Within PBEsol, a neutral gold-site vacancy in LaAuS2 (space group Pmma, No. 51) (32-atom supercell, referenced to the pure elements) is found to have a defect formation energy of 1.09 eV.
Y4Au6SiGe (space group Fmm2) was studied in PBEsol, where its cell volume per atom equals 20.4 Å³/atom.
A (110) slab of PtPdCu2 (space group Fm-3m, No. 225) (film thickness 8.4 Å) was studied in r2SCAN+SOC, where its work function φ equals 5.18 eV.
Copper substituting for silver in chalcopyrite silver gallium selenide (space group I-42d, No. 122) (substituted fraction x = 1/10) was studied in HSE06, where its energy of substitution equals -0.10 eV.
Carbon substituting for phosphorus in Ba5Bi2P (space group P-1, No. 2) (substituted fraction x = 1/4) was studied in r2SCAN, where its energy of substitution equals 4.50 eV.
A neutral Cu vacancy (site 4 of 7) in Cu14ZnGe (space group Amm2) (48-atom cell) was studied in HSE06, where its electronic DOS in a window of about ±0.4 eV centered on the Fermi energy equals 0.232 states/eV per atom.
Sodium substituting for strontium in Sr2PdTeO6 (space group C2/m, No. 12) (substituted fraction x = 1/6) was studied in PBEsol (remark: doubtful: the moment doesn't fit the electron count, so bands are partly filled on this k-mesh), where its net magnetic moment of the simulation cell (spin only) equals 0.564 Bohr magnetons and its maximum local spin moment equals 0.101 Bohr magnetons.
An atomically thin sheet of InSb3S2Te4 (space group P1, No. 1) (2-layer stack) was studied in HISS, where its E_vac − E_CBM equals 4.94 eV.
Within r2SCAN, Mn substituting for Au in AuIn2 (space group Fm-3m) (1 in 8) (remark: doubtful: a missing or small moment may come from starting with too little spin, or none) is found to have an electronic DOS in a window of about ±0.4 eV centered on the Fermi energy of 0.445 states/eV per atom.
Indium substituting for tin in ZnSnPSb (space group I2_12_12_1, No. 24) (substituted fraction x = 1/8) was studied in r2SCAN, where its a equals 5.924 Å, its b lattice parameter equals 5.942 Å, its length of lattice vector c equals 12.15 Å, its mean dopant–neighbour distance over the 4 closest atoms equals 2.697 Å and its volumetric strain based on volume per atom equals -0.342 %.
A (100) slab of Fe2PtNi (space group I-4m2, No. 119) (film thickness 3.7 Å) was studied in HSEsol, where its calculated VBM–CBM gap equals 0.00 eV.
BeCdSn4Zn2Te8 (space group P-1, No. 2) was studied in PET-OMAD-S (machine-learned potential) (remark: doubtful: the cell and its end members may not have kept one structure), where its mixing enthalpy with respect to C2/m CdSn2ZnTe4 and C2/m BeSn2ZnTe4 equals 6.088 meV atom⁻¹.
A (100) slab of BaIrGe (space group P4/nmm, No. 129) (film thickness 4.2 Å) was studied in PBEsol, where its surface energy σ equals 0.89 J m⁻².
A neutral Ni-on-Ga antisite in Fe6NiGaN2 (space group Fm-3m) (40-atom cell, from the pure elements) was studied in r2SCAN, where its defect formation energy equals 0.03 eV.
Within rVV10, a neutral niobium-on-arsenic antisite in AsNbO4 (space group P-1, No. 2) (36-atom supercell, referenced to the pure elements) is found to have a defect formation energy of -1.34 eV.
A neutral Si vacancy in CaFeNiSi2 (space group I-4m2) (45-atom cell) was studied in r2SCAN, where its electronic DOS in a window of about ±0.4 eV centered on the Fermi energy equals 0.605 states/eV per atom, its spin polarization near EF equals -11.59 %, its net magnetic moment of the simulation cell (spin only) equals 18.9 Bohr magnetons and its maximum local spin moment equals 2.883 Bohr magnetons.
Within PBEsol, Fe2PtPdNi2 (space group P4/mmm, No. 123) is found to have an electronic DOS in a window of about ±0.2 eV centered on the Fermi energy of 1.086 states/eV per atom, a spin polarization near EF of -58.82 %, a modulus of rigidity (Hill average) of 89.55 GPa, a VRH-averaged elastic modulus E of 236.4 GPa, an elastic tensor component C11 of 381.2 GPa and an elastic tensor component C12 of 102.5 GPa.
Within HSE12, a (111) slab of antifluorite potassium polonide (film thickness 9.6 Å) is found to have an E_vac − E_CBM of 1.52 eV.
Within r2SCAN, a neutral O vacancy in AmOCl (space group P4/nmm) (24-atom cell, from the pure elements) is found to have a defect formation energy of 4.13 eV.
Within SevenNet-l3i5 (machine-learned potential), Zr3Mn2Au (space group P4/mmm, No. 123) (remark: without LO-TO splitting) is found to have a highest phonon wavenumber at q = 0 (without LO–TO splitting) of 222 cm-1.
Within PET-MAD-S 1.6 (machine-learned potential), a neutral yttrium self-interstitial in Y3Si4 (space group Cmcm, No. 63) (Si-rich case, periodic cell with 28 atoms) is found to have a defect formation energy of 4.02 eV.
Within LDA, BaPd4B (space group Pnma, No. 62) is found to have an electronic DOS in a window of about ±0.4 eV centered on the Fermi energy of 0.300 states/eV per atom.
Within HISS+SOC, CsLiCu2Br4 (space group I222) is found to have a calculated min. direct gap of 4.923 eV and a hole effective mass (harmonic mean over directions) of 1.566 m_e.
Lutetium substituting for yttrium (site 2 of 4) in Y4CuSn8 (space group Pmm2, No. 25) (substituted fraction x = 1/8) was studied in r2SCAN, where its energy of substitution equals 0.43 eV.